{"compound": "HfZr3Pd2", "space_group": "P4mm", "method": "r2SCAN", "D(EF) with spin-orbit interaction [per eV per atom]": 0.60}
{"compound": "La3Ir2Si4", "space_group": "#12", "method": "r2SCAN", "D(EF) with spin-orbit interaction [per eV per atom]": 0.60, "E_coh (SOC) [eV per atom]": 5.74}
{"compound": "AgSn4Se6", "space_group": "#8", "method": "r2SCAN+rVV10", "D(EF) with spin-orbit interaction [per eV per atom]": 0.20}
{"compound": "HfSi2", "space_group": "#70", "method": "r2SCAN", "D(EF) with spin-orbit interaction [per eV per atom]": 0.29, "E_coh (SOC) [eV per atom]": 5.59}
{"compound": "Sc2IrAl", "space_group": "#123", "method": "r2SCAN", "D(EF) with spin-orbit interaction [per eV per atom]": 0.53, "E_coh (SOC) [eV per atom]": 5.29}
{"compound": "MnFePt2", "space_group": "#65", "method": "r2SCAN", "D(EF) with spin-orbit interaction [per eV per atom]": 0.51, "E_coh (SOC) [eV per atom]": 5.03}
{"compound": "Y2Cu3AuGa4", "space_group": "#115", "method": "r2SCAN", "D(EF) with spin-orbit interaction [per eV per atom]": 0.42}
{"compound": "Cu6AuZn", "space_group": "#187", "method": "r2SCAN", "D(EF) with spin-orbit interaction [per eV per atom]": 0.29}
{"compound": "MgIn5Sn2", "space_group": "#55", "method": "r2SCAN", "D(EF) with spin-orbit interaction [per eV per atom]": 0.46}
{"compound": "La2Pt2Cu", "space_group": "#71", "method": "r2SCAN", "D(EF) with spin-orbit interaction [per eV per atom]": 0.76, "E_coh (SOC) [eV per atom]": 5.28}
{"compound": "MnSn2Te4", "space_group": "C2/m", "method": "r2SCAN+rVV10", "D(EF) with spin-orbit interaction [per eV per atom]": 0.34}
{"compound": "ZrMnIr", "space_group": "#74", "method": "r2SCAN", "D(EF) with spin-orbit interaction [per eV per atom]": 0.64, "E_coh (SOC) [eV per atom]": 5.78}
{"compound": "BiNbSe", "space_group": "C2/m", "method": "r2SCAN", "D(EF) with spin-orbit interaction [per eV per atom]": 0.34}
{"compound": "Cs3SrNp2O9", "space_group": "#164", "method": "r2SCAN", "D(EF) with spin-orbit interaction [per eV per atom]": 0.74}
{"compound": "TiCuSn", "space_group": "P63/mmc", "method": "r2SCAN", "D(EF) with spin-orbit interaction [per eV per atom]": 0.36}
{"compound": "NiAu2Zn3", "space_group": "P4/mmm", "method": "r2SCAN", "D(EF) with spin-orbit interaction [per eV per atom]": 0.33}
{"compound": "Na3AuGe4", "space_group": "#59", "method": "r2SCAN", "D(EF) with spin-orbit interaction [per eV per atom]": 0.05}
{"compound": "Co4Ni4Ir", "space_group": "#139", "method": "r2SCAN", "D(EF) with spin-orbit interaction [per eV per atom]": 1.02, "E_coh (SOC) [eV per atom]": 4.79}
{"compound": "Hf4Ni3P8", "space_group": "#115", "method": "r2SCAN", "D(EF) with spin-orbit interaction [per eV per atom]": 0.28, "E_coh (SOC) [eV per atom]": 5.28}
{"compound": "Sc2Ti2Sb2N", "space_group": "#139", "method": "r2SCAN", "D(EF) with spin-orbit interaction [per eV per atom]": 0.48}
{"compound": "Ta2NiAl", "space_group": "#99", "method": "r2SCAN", "D(EF) with spin-orbit interaction [per eV per atom]": 0.58, "E_coh (SOC) [eV per atom]": 6.09}
{"compound": "FePt2Zn", "space_group": "#139", "method": "r2SCAN", "D(EF) with spin-orbit interaction [per eV per atom]": 0.25, "E_coh (SOC) [eV per atom]": 4.56}
{"compound": "CaMgAu2Al2", "space_group": "#164", "method": "r2SCAN", "D(EF) with spin-orbit interaction [per eV per atom]": 0.35}
{"compound": "Rb3SnSb3", "space_group": "#8", "method": "r2SCAN+rVV10", "D(EF) with spin-orbit interaction [per eV per atom]": 0.017}